DFT results

HgCdTeSe (R3m), temperature: 300
functional: HSE06 hybrid DFT
relative contribution of four-phonon processes to the scattering of heat-carrying modes at 300 K, from the Boltzmann transport equation with HSE06: 35.8 %
phonon MFP at 50% of cumulative κ_L at 300 K from the HSE06 Boltzmann transport equation: 71.1 nm

LaMoO3 (Pnma), temperature: 300
functional: HSE06 hybrid DFT
relative contribution of four-phonon processes to the scattering of heat-carrying modes at 300 K, from the Boltzmann transport equation with HSE06: 6.9 %
phonon MFP at 50% of cumulative κ_L at 300 K from the HSE06 Boltzmann transport equation: 38.3 nm

ScV2O6 (Cm, No. 8), temperature: 300
functional: HSE06 hybrid DFT
relative contribution of four-phonon processes to the scattering of heat-carrying modes at 300 K, from the Boltzmann transport equation with HSE06: 16.0 %
phonon MFP at 50% of cumulative κ_L at 300 K from the HSE06 Boltzmann transport equation: 5.4 nm

inverse trirutile Cr2TeO6, temperature: 300
functional: HSE06 hybrid DFT
relative contribution of four-phonon processes to the scattering of heat-carrying modes at 300 K, from the Boltzmann transport equation with HSE06: 2.0 %
phonon MFP at 50% of cumulative κ_L at 300 K from the HSE06 Boltzmann transport equation: 133.6 nm

Gd2SiO5 (C2/c, No. 15), temperature: 300
functional: HSE06 hybrid DFT
relative contribution of four-phonon processes to the scattering of heat-carrying modes at 300 K, from the Boltzmann transport equation with HSE06: 6.9 %
phonon MFP at 50% of cumulative κ_L at 300 K from the HSE06 Boltzmann transport equation: 33.7 nm

Sn2Te3 (R-3m)
functional: HSE06+D3
relative contribution of four-phonon processes to the scattering of heat-carrying modes at 300 K, from the Boltzmann transport equation with HSE06: 8.0 %
phonon MFP at 50% of cumulative κ_L at 300 K from the HSE06 Boltzmann transport equation: 13.4 nm

LuWO4 (P2/c, No. 13), temperature: 300
functional: HSE06 hybrid DFT
relative contribution of four-phonon processes to the scattering of heat-carrying modes at 300 K, from the Boltzmann transport equation with HSE06: 5.9 %
phonon MFP at 50% of cumulative κ_L at 300 K from the HSE06 Boltzmann transport equation: 26.4 nm

BaNi2F6 (P-31m, No. 162), temperature: 300
functional: HSE06 hybrid DFT
relative contribution of four-phonon processes to the scattering of heat-carrying modes at 300 K, from the Boltzmann transport equation with HSE06: 10.0 %
phonon MFP at 50% of cumulative κ_L at 300 K from the HSE06 Boltzmann transport equation: 18.7 nm

σ-Ni2P2O7, temperature: 300
functional: HSE06 hybrid DFT
relative contribution of four-phonon processes to the scattering of heat-carrying modes at 300 K, from the Boltzmann transport equation with HSE06: 17.0 %
phonon MFP at 50% of cumulative κ_L at 300 K from the HSE06 Boltzmann transport equation: 14.8 nm

Bi10Te3 (R-3m, No. 166)
functional: HSE06+D3
relative contribution of four-phonon processes to the scattering of heat-carrying modes at 300 K, from the Boltzmann transport equation with HSE06: 15.9 %
phonon MFP at 50% of cumulative κ_L at 300 K from the HSE06 Boltzmann transport equation: 22.5 nm

CrZrO4 (C2/c), temperature: 300
functional: HSE06 hybrid DFT
relative contribution of four-phonon processes to the scattering of heat-carrying modes at 300 K, from the Boltzmann transport equation with HSE06: 4.9 %
phonon MFP at 50% of cumulative κ_L at 300 K from the HSE06 Boltzmann transport equation: 18.8 nm

ScAsTe (P4/nmm, No. 129), temperature: 300
functional: HSE06 hybrid DFT
relative contribution of four-phonon processes to the scattering of heat-carrying modes at 300 K, from the Boltzmann transport equation with HSE06: 18.3 %
phonon MFP at 50% of cumulative κ_L at 300 K from the HSE06 Boltzmann transport equation: 8.7 nm